Calculations on a C dangling bond (backed by three Si, a C adatom over a second-layer C) with B in place of the C near the interface of SiO2 on the polar faces of 4H-SiC (a-SiO2, 0.4 Å from interface 1 with the Si-terminated (0001) face of 4H-SiC) with TASK (remark: one site in one model; shallow levels aren't counted) yield a stable charge state across the 4H-SiC band gap of 0.00 e.